Calculated properties

LaF<sub>2</sub>I (space group R-3m) (biaxially strained by +3% in the (0001) plane) was studied in rev-vdW-DF2, where its energy relative to the unstrained cell equals 17.87 meV/atom and its mean in-plane stress, positive in tension equals 4.009 GPa. Within PET-OMAD-S+D3(BJ) (machine-learned potential), Cd<sub>2</sub>Zn<sub>4</sub>S<sub>2</sub>TeSe<sub>3</sub> (space group Cm) (-1% uniaxial strain parallel to [001]) is found to have an energy relative to the unstrained cell of 0.460 meV/atom and a uniaxial stress, positive in tension of -0.618 GPa. D022 TaPd<sub>3</sub> (+2.4% uniaxial deformation along [100], cell otherwise fixed) was studied in SevenNet-l3i5 (machine-learned potential), where its energy relative to the unstrained cell equals 7.244 meV/atom and its uniaxial stress, positive in tension equals 6.024 GPa. Within GGA-PBEsol, Al2Te3 (space group I41md) (+1.2% uniaxial strain along [110]) is found to have an energy relative to the unstrained cell of 0.152 meV/atom and a uniaxial stress, positive in tension of 0.128 GPa. Zr4HfTaMo2C8 (space group C2/m) (+2% biaxial strain in the (001) plane, other dimensions held) was studied in PET-OMat-S (machine-learned potential), where its energy relative to the unstrained cell equals 17.46 meV/atom and its mean in-plane stress, positive in tension equals 11.33 GPa. CeY3Rh4P4 (space group C2) (+1% biaxial strain in the (001) plane) was studied in GGA-PBEsol, where its energy relative to the unstrained cell equals 2.449 meV/atom and its mean in-plane stress, positive in tension equals 2.178 GPa. Within r²SCAN, Ti<sub>3</sub>Pd<sub>2</sub>PtIn<sub>3</sub> intermetallic (space group P-62m) (+3.6% uniaxial strain parallel to [0001]) (remark: doubtful) is found to have an energy relative to the unstrained cell of 6.697 meV/atom. Within r²SCAN, bismuth oxide (Bi<sub>2</sub>O<sub>3</sub>) (space group P31c) (biaxially strained by -3.6% in the (0001) plane) is found to have an energy relative to the unstrained cell of 19.77 meV/atom and a mean in-plane stress, positive in tension of -5.776 GPa. Within PET-OMat-S (machine-learned potential), CoPt<sub>3</sub> intermetallic (space group Pm-3m) (+1% uniaxial strain parallel to [001]) is found to have an energy relative to the unstrained cell of 0.719 meV/atom and a uniaxial stress, positive in tension of 1.576 GPa. Ta2Co (space group I4/mcm) (+1.5% uniaxial strain along [110]) was studied in PET-OMAD-S (machine-learned potential), where its energy relative to the unstrained cell equals 1.533 meV/atom and its uniaxial stress, positive in tension equals 2.093 GPa. orthorhombic In<sub>2</sub>W<sub>3</sub>O<sub>12</sub> (under biaxial strain of +3% in the (001) plane, other dimensions fixed) was studied in r2SCAN+D3(BJ)+SOC, where its energy relative to the unstrained cell equals 7.551 meV/atom and its mean in-plane stress, positive in tension equals 2.229 GPa. TiWNiAl5 (space group P2) (-1.5% uniaxial strain along [010]) was studied in EAM (force field) (remark: doubtful: it relaxed to a cell whose proportions differ from the given one's by over 8%), where its energy relative to the unstrained cell equals 1.236 meV/atom and its uniaxial stress, positive in tension equals -1.689 GPa. Hg2Zn3Te5 (space group I-4m2) (+1.5% biaxial strain in the (001) plane) was studied in Stillinger-Weber (force field), where its energy relative to the unstrained cell equals 2.756 meV/atom and its mean in-plane stress, positive in tension equals 0.971 GPa. Cu<sub>4</sub>BeZnGe<sub>2</sub>Se<sub>6</sub>Te<sub>2</sub> (space group Pm) (biaxially strained by -1.6% in the (001) plane) was studied in GGA-PBEsol, where its energy relative to the unstrained cell equals 4.660 meV/atom and its mean in-plane stress, positive in tension equals -2.087 GPa. Within MACE-MPA-0+D3(BJ) (machine-learned potential), C<sub>8</sub>H<sub>14</sub>O<sub>4</sub> (space group P1) (biaxially strained by -1% in the (010) plane) (remark: doubtful: it relaxed to a cell whose proportions differ from the given one's by over 8%) is found to have an energy relative to the unstrained cell of 0.144 meV/atom and a mean in-plane stress, positive in tension of -0.241 GPa. scandium indium gallium nitride (Sc<sub>4</sub>In<sub>2</sub>GaN<sub>7</sub>) (space group I4mm) (+1.6% uniaxial strain parallel to [001]) was studied in GGA-PBEsol, where its energy relative to the unstrained cell equals 2.157 meV/atom and its uniaxial stress, positive in tension equals 3.852 GPa.